When a random substitutional alloy of GeSe<sub>1.25</sub>S<sub>0.75</sub> (Fdd2) is calculated with r2SCAN+rVV10, the mean atomic volume is 28 Å3/atom. When a random substitutional alloy of Ba<sub>0.5</sub>Ca<sub>0.5</sub>MoO<sub>4</sub> (I4<sub>1</sub>/a) is calculated with r2SCAN meta-GGA, the mean atomic volume is 15 Å3/atom.